DFT results

With PBEsol, we obtain for fcc Cu Σ5(210)[001] STGB (Mg on a host site at the boundary) (30-site bicrystal, 3.6 Å wide at its narrowest, GBs every 12 Å, one Mg atom per 0.14 nm² of GB, strained along the GB normal at 0 K with lateral lattice constants fixed, ε = 0 at the pristine bicrystal length, positive = tensile) a normal stress σ at a strain of 18% of 13.4 GPa, a normal stress σ at a strain of 18.75% of 13.4 GPa, a normal stress σ at a strain of 19.5% of 13.3 GPa and a normal stress σ at a strain of 21% of 13.2 GPa.